DFT results

According to r2SCAN with semicore states, a Ga atom (bonded to 4 O at 1.85 to 1.91 Å) in amorphous Ga-Zn-O with Ga:Zn = 2:1 (melt-quench model no. 8, without defects) (remark: such values missed their lab check; a learned potential made the glass) has a quadrupole coupling C_Q of ⁷¹Ga of 25.2 MHz.

At the DFT-r2SCAN level, a Ga atom (bonded to 4 O; 2.03 Å from the defect) at an O vacancy (charge +2; the missing O was bonded to 3 Ga; nearest metals Ga at 2.0 Å, Ga at 2.2 Å, Ga at 2.2 Å, Ga at 3.1 Å and Ga at 3.6 Å) in amorphous Ga-Zn-O with Ga:Zn = 5:1 (remark: such values missed their lab check; a learned potential made the glass) shows a quadrupole coupling C_Q of ⁷¹Ga of 22.0 MHz and a field-gradient asymmetry η of 0.64.

At the HSE06 on r2SCAN geometries level, a Ga atom (bonded to 4 O; 2.96 Å from the defect) at interstitial H (charge -1; as a hydroxyl; nearest metals Ga at 2.3 Å, Ga at 2.4 Å, Ga at 2.6 Å, Ga at 3.0 Å and In at 3.3 Å) in amorphous In-Ga-O with In:Ga = 1:2 (remark: such values missed their lab check; a learned potential made the glass; metals trap two of the electrons, and in HSE06 such forms are almost never as stable as charge +1) shows a quadrupole coupling C_Q of ⁷¹Ga of -12.5 MHz.

At the LAK on r2SCAN geometries level, a Ga atom (bonded to 4 O; 3.77 Å from the defect) at an O vacancy with one H 2.1 Å away (charge -1; as H on metal; the missing O was bonded to 2 Ga and 1 Zn; the metals nearest to the vacant site are Ga at 1.4 Å, Ga at 1.4 Å, Zn at 1.9 Å, Ga at 3.8 Å and In at 3.8 Å) in low-density a-InGaZnO$_4$ model with ρ = 5.24 g·cm⁻³ (remark: such values missed their lab check; a learned potential made the glass; metals trap two of the electrons, and in HSE06 such forms are almost never as stable as charge +1) shows a quadrupole coupling C_Q of ⁷¹Ga of -15.3 MHz.

At the r2SCAN with semicore states level, a Ga atom (bonded to 5 O at 1.86 to 2.33 Å) in In-Ga-Zn oxide (amorphous, 2:3:1 metal atomic ratio) (melt-quench model no. 4, without defects) (remark: such values missed their lab check; a learned potential made the glass) shows a quadrupole coupling C_Q of ⁷¹Ga of -10.0 MHz.

At the HSE06 on r2SCAN geometries level, a Ga atom (neighbours O at 1.83, 1.83, 1.86 and 1.95 Å; nearest metal Ga at 2.75 Å; 3.12 Å from the defect) at an O vacancy (charge +2; the missing O was bonded to 3 Ga; nearest metals Ga at 2.2 Å, Ga at 2.6 Å, Ga at 2.9 Å, Ga at 3.1 Å and Ga at 3.1 Å) in amorphous In-Ga-O with In:Ga = 1:5 (remark: such values missed their lab check; a learned potential made the glass) shows a quadrupole coupling C_Q of ⁷¹Ga of 20.1 MHz and a field-gradient asymmetry η of 0.34.

At the r2SCAN with semicore states level, a Ga atom (bonded to 4 O at 1.82 to 1.88 Å) in In-Ga-Zn oxide (amorphous, 1:2:1 metal atomic ratio) (melt-quench model no. 5, without defects) (remark: such values missed their lab check; a learned potential made the glass) shows a quadrupole coupling C_Q of ⁷¹Ga of 17.4 MHz.

According to DFT-r2SCAN, a Ga atom (bonded to 4 O; to 5 O without the defect; 2.73 Å from the defect) at interstitial H (charge +1; as a hydroxyl; nearest metals Ga at 2.3 Å, Zn at 2.4 Å, Zn at 2.4 Å, Ga at 2.7 Å and Ga at 3.0 Å) in amorphous In-Ga-Zn oxide (In:Ga:Zn = 1:4:1) (remark: such values missed their lab check; a learned potential made the glass) has a quadrupole coupling C_Q of ⁷¹Ga of 26.4 MHz and a field-gradient asymmetry η of 0.46.

According to DFT-r2SCAN, a Ga atom (bonded to 5 O; 3.45 Å from the defect) at interstitial H (charge +1; as a hydroxyl; nearest metals Zn at 2.5 Å, Ga at 2.7 Å, In at 2.8 Å, Zn at 3.0 Å and Zn at 3.1 Å) in In-Ga-Zn oxide (amorphous, 1:3:6 metal atomic ratio) (remark: such values missed their lab check; a learned potential made the glass) has a quadrupole coupling C_Q of ⁷¹Ga of -7.7 MHz and a field-gradient asymmetry η of 0.36.

According to LAK on r2SCAN geometries, a Ga atom (bonded to 4 O at 1.80 to 1.91 Å) in amorphous Ga-Zn-O with Ga:Zn = 1:1 (melt-quench model no. 3, without defects) (remark: such values missed their lab check; a learned potential made the glass; the sign means little, as η is near 1) has a quadrupole coupling C_Q of ⁷¹Ga of 14.8 MHz.

At the DFT-r2SCAN level, a Ga atom (bonded to 5 O; 3.18 Å from the defect) at an O vacancy holding one H (charge +1; as H on metal; the missing O was bonded to 3 In and 1 Zn; nearest metals In at 2.1 Å, In at 2.2 Å, Zn at 2.2 Å, In at 2.4 Å and Ga at 2.9 Å) in amorphous In-Ga-Zn oxide (In:Ga:Zn = 3:1:1) (remark: such values missed their lab check; a learned potential made the glass) shows a quadrupole coupling C_Q of ⁷¹Ga of 10.5 MHz and a field-gradient asymmetry η of 0.78.

According to LAK on r2SCAN geometries, a Ga atom (bonded to 4 O at 1.82 to 1.88 Å) in In-Ga-Zn oxide (amorphous, 3:2:1 metal atomic ratio) (melt-quench model no. 7, without defects) (remark: such values missed their lab check; a learned potential made the glass) has a quadrupole coupling C_Q of ⁷¹Ga of -20.8 MHz.

At the DFT-r2SCAN level, a Ga atom (bonded to 4 O; 3.89 Å from the defect) at an O vacancy (charge 0; the missing O was bonded to 4 Zn; nearest metals Zn at 1.7 Å, Zn at 1.8 Å, Zn at 2.0 Å, Zn at 3.1 Å and Zn at 3.3 Å) in amorphous Ga-Zn oxide (Ga:Zn = 1:2) (remark: such values missed their lab check; a learned potential made the glass) shows a quadrupole coupling C_Q of ⁷¹Ga of 19.9 MHz and a field-gradient asymmetry η of 0.46.

At the HSE06 on r2SCAN geometries level, a Ga atom (bonded to 4 O; 2.32 Å from the defect) at interstitial H (charge -1; as a hydroxyl; nearest metals Ga at 2.3 Å, Ga at 2.3 Å, Ga at 2.4 Å, Ga at 2.5 Å and Ga at 2.9 Å) in amorphous Ga$_2$O$_3$ (remark: such values missed their lab check; a learned potential made the glass; metals trap two of the electrons; includes a lasting rearrangement of the glass) shows a quadrupole coupling C_Q of ⁷¹Ga of -29.5 MHz.

According to LAK on r2SCAN geometries, a Ga atom (bonded to 4 O; 3.49 Å from the defect) at an O vacancy with one H 2.3 Å away (charge -1; as H on metal; the missing O was bonded to 2 In and 1 Zn; the metals nearest to the vacant site are In at 1.6 Å, In at 1.8 Å, Zn at 2.3 Å, Zn at 2.8 Å and Zn at 3.3 Å) in amorphous In-Ga-Zn oxide (In:Ga:Zn = 2:1:2) (remark: such values missed their lab check; a learned potential made the glass; metals trap two of the electrons, and in HSE06 such forms are almost never as stable as charge +1) has a quadrupole coupling C_Q of ⁷¹Ga of 16.9 MHz.

According to LAK on r2SCAN geometries, a Ga atom (with a share of the trapped electrons; neighbours O at 1.87, 1.88 and 1.93 Å; nearest metal Zn at 2.46 Å; 1.42 Å from the defect) at an O vacancy (charge 0; the missing O was bonded to 1 In, 1 Ga and 1 Zn; nearest metals Ga at 1.4 Å, Zn at 1.6 Å, In at 2.1 Å, Zn at 3.3 Å and Zn at 3.4 Å) in In-Ga-Zn oxide (amorphous, 5:1:3 metal atomic ratio) (remark: such values missed their lab check; a learned potential made the glass) has a quadrupole coupling C_Q of ⁷¹Ga of 16.7 MHz and a field-gradient asymmetry η of 0.80.

According to LAK on r2SCAN geometries, a Ga atom (bonded to 4 O at 1.82 to 1.87 Å) (the 2nd highest in coupling of 3 such) in In-Ga-Zn oxide (amorphous, 4:1:1 metal atomic ratio) (melt-quench model no. 5, without defects) (remark: such values missed their lab check; a learned potential made the glass) has a quadrupole coupling C_Q of ⁷¹Ga of 6.6 MHz.

At the DFT-r2SCAN level, a Ga atom (bonded to 5 O; 3.31 Å from the defect) at interstitial H (charge -1; as H on metal; nearest metals Ga at 1.6 Å, Zn at 1.8 Å, Ga at 3.1 Å, In at 3.2 Å and Ga at 3.3 Å) in In-Ga-Zn oxide (amorphous, 1:3:2 metal atomic ratio) (remark: such values missed their lab check; a learned potential made the glass; usually not the lowest form at this charge) shows a quadrupole coupling C_Q of ⁷¹Ga of 15.5 MHz and a field-gradient asymmetry η of 0.82.

At the HSE06 on r2SCAN geometries level, a Ga atom (bonded to 4 O; 3.19 Å from the defect) at an O vacancy holding one H (charge +1; as H on metal; the missing O was bonded to 2 Ga and 1 Zn; nearest metals Ga at 1.8 Å, Zn at 2.2 Å, Ga at 2.9 Å, Zn at 3.1 Å and Zn at 3.2 Å) in In-Ga-Zn oxide (amorphous, 1:1:2 metal atomic ratio) (remark: such values missed their lab check; a learned potential made the glass; includes a lasting rearrangement of the glass; the sign means little, as η is near 1) shows a quadrupole coupling C_Q of ⁷¹Ga of 22.2 MHz.

According to DFT-r2SCAN, a Ga atom (bonded to 4 O; 3.56 Å from the defect) at an O vacancy with one H 3.2 Å away (charge -1; as H on metal; the missing O was bonded to 3 In and 1 Ga; the metals nearest to the vacant site are Ga at 1.7 Å, In at 1.8 Å, In at 2.5 Å, Ga at 3.6 Å and Ga at 3.7 Å) in amorphous In-Ga oxide (In:Ga = 1:1) (remark: such values missed their lab check; a learned potential made the glass; metals trap two of the electrons, and in HSE06 such forms are almost never as stable as charge +1) has a quadrupole coupling C_Q of ⁷¹Ga of 10.4 MHz and a field-gradient asymmetry η of 0.75.

At the DFT-r2SCAN level, a Ga atom (bonded to 4 O; to 5 O without the defect; 2.32 Å from the defect) at an O vacancy (charge +2; the missing O was bonded to 1 In, 1 Ga and 2 Zn; nearest metals Zn at 2.1 Å, Zn at 2.3 Å, Ga at 2.3 Å, In at 2.6 Å and Ga at 2.9 Å) in In-Ga-Zn oxide (amorphous, 1:1:4 metal atomic ratio) (remark: such values missed their lab check; a learned potential made the glass) shows a quadrupole coupling C_Q of ⁷¹Ga of -13.4 MHz and a field-gradient asymmetry η of 0.51.

According to HSE06 on r2SCAN geometries, a Ga atom (bonded to 4 O; 3.08 Å from the defect) at an O vacancy (charge +2; the missing O was bonded to 1 Ga and 3 Zn; nearest metals Zn at 2.3 Å, Zn at 2.4 Å, Zn at 2.5 Å, Ga at 3.1 Å and Zn at 3.4 Å) in amorphous Ga-Zn oxide (Ga:Zn = 1:5) (remark: such values missed their lab check; a learned potential made the glass; includes a lasting rearrangement of the glass) has a quadrupole coupling C_Q of ⁷¹Ga of 24.5 MHz.

At the LAK on r2SCAN geometries level, a Ga atom (neighbours O at 1.80, 1.86, 1.88 and 1.89 Å; nearest metal In at 2.98 Å; 2.52 Å from the defect) at an O vacancy (charge +2; the missing O was bonded to 3 Ga; nearest metals Ga at 2.2 Å, Ga at 2.5 Å, Ga at 2.6 Å, Ga at 2.8 Å and Ga at 3.1 Å) in amorphous In-Ga-O with In:Ga = 2:1 (remark: such values missed their lab check; a learned potential made the glass; the structure isn't a minimum in HSE06) shows a quadrupole coupling C_Q of ⁷¹Ga of 22.9 MHz and a field-gradient asymmetry η of 0.65.

According to LAK on r2SCAN geometries, a Ga atom (with a share of the trapped electrons; neighbours O at 1.85, 1.90 and 1.94 Å; nearest metal Ga at 2.67 Å; 1.68 Å from the defect) at an O vacancy (charge 0; the missing O was bonded to 2 Ga and 1 Zn; nearest metals Ga at 1.5 Å, Ga at 1.7 Å, Zn at 2.1 Å, Ga at 3.2 Å and In at 3.5 Å) in In-Ga-Zn oxide (amorphous, 10:1:1 metal atomic ratio) (remark: such values missed their lab check; a learned potential made the glass; it may ionize in a larger cell) has a quadrupole coupling C_Q of ⁷¹Ga of 18.3 MHz and a field-gradient asymmetry η of 0.69.

According to HSE06 on r2SCAN geometries, a Ga atom (with a share of the trapped electrons; neighbours O at 1.84, 1.85 and 2.01 Å; nearest metal In at 2.68 Å; 1.64 Å from the defect) at an O vacancy (charge 0; the missing O was bonded to 2 In and 1 Ga; nearest metals In at 1.6 Å, Ga at 1.6 Å, In at 2.3 Å, In at 3.2 Å and Ga at 3.5 Å) in amorphous In-Ga-O with In:Ga = 3:1 (remark: such values missed their lab check; a learned potential made the glass) has a quadrupole coupling C_Q of ⁷¹Ga of 29.3 MHz and a field-gradient asymmetry η of 0.27.